* HfTi2Cu4Si4 in Imm2, -1% biaxial strain in the (010) plane: r2SCAN lattice constant a 3.794 Å, lattice constant b 6.340 Å, lattice constant c 12.57 Å, density 7.038 g/cm³, mean distance to the nearest neighbour 2.402 Å, shortest distance from Cu to its first shell of neighbours 2.254 Å
* LaMoSbO₆ in P312, trigonal: PBEsol formation energy -2.29 eV per atom
* Co4RhNiAl6 in Imm2, +0.5% uniaxial strain along [001]: r2SCAN magnetic moment 0.19 μB per atom
* Ba₂CoPO₆ in Fm3̄m, cubic, treated as non-magnetic: LDA (remark: doubtful: it includes the strain energy of another functional's geometry) energy relative to the ferromagnetic start 605.3 meV per Co atom
* K₄Na₂PBi in P6̄m2, hexagonal: HSE06 calculated band gap 0.47 eV
* Sc₅Ge₃ in P6₃/mcm, hexagonal, under biaxial strain of +1.5% in the (0001) plane: r2SCAN (remark: doubtful: the average over energy may be far from the value at the Fermi level itself, and can even change the other way) density of states within about 0.4 eV of the Fermi level 0.611 states/eV per atom
* Nb₂MoTe₆ in C2/m, monoclinic: r2SCAN+rVV10 formation energy -0.43 eV per atom
* Cu8Ga in I4/mmm: PBEsol (remark: without LO-TO splitting) highest zone-center phonon 226 cm⁻¹
* Hf₈Pt in I4/mmm, tetragonal: r2SCAN+rVV10 density of states within about 0.2 eV of the Fermi level 1.305 states/eV per atom
* Au8Ag in I4/mmm: SevenNet-l3i5 (machine-learned potential) volume 18.1 Å³ per atom
* FeCo₅ in Cmmm, orthorhombic: PBEsol volume 10.5 Å³ per atom
* C₁₄H₈N₂Se₃ in Pca2₁, orthorhombic, under 4 GPa pressure: HSE06+D3 electron effective mass 2.18 electron masses
* Cs₂Al₂Se₃S in Pm, monoclinic: PBEsol (remark: doubtful) hole mass (harmonic mean over directions) 2.287 m_e
* La₂GeBr₂ in P3̄m1, trigonal: r2SCAN+D3(BJ) volume 33.3 Å³ per atom
* NiAgB₂Br₈ in P3̄m1, trigonal: LDA+U calculated band gap 0.00 eV
* Y₂ScInN in P4/mmm, tetragonal: BEEF-vdW formation energy -1.01 eV per atom